First-principles data

[HSE06@PBE] NbSeSBr2 (C2/m), sheet, 1 layer: IP = 5.86 eV
[r²SCAN+D3(BJ)-ATM] LaYO3 (R32), (10-10) surface, 6.9 Å film (remark: doubtful: it includes the strain energy of another functional's geometry): γ_surf = 1.11 J/m²
[PBEsol] AlSb (F-43m), neutral Sb-on-Al antisite, 32-atom cell: average outward relaxation of the first-neighbor shell around the defect = 0.265 Å, maximum atomic displacement in the host lattice = 0.265 Å
[PBE] orthorhombic BaSrF2Cl2 (Imma): D_calc = 4.120 g/cc, mean nearest-neighbor separation = 2.768 Å, cell length a = 6.088 Å, unit-cell edge length b = 6.140 Å, lattice constant c = 14.40 Å, average nearest-neighbor distance around Ba (CN = 4) = 2.693 Å